Calculated properties

L12 NiFe<sub>3</sub> by PW91 (remark: doubtful: it includes the strain energy of another functional's geometry) => enthalpy of mixing ΔH<sub>mix</sub> with respect to pure Fm-3m nickel and Fm-3m iron -55.90 meV per atom
L12 Ni<sub>3</sub>Fe (Pm-3m) by GGA-PBEsol (remark: doubtful: the cell and its end members may not have kept one structure) => enthalpy of mixing ΔH<sub>mix</sub> with respect to pure Fm-3m nickel and Fm-3m iron -96.08 meV per atom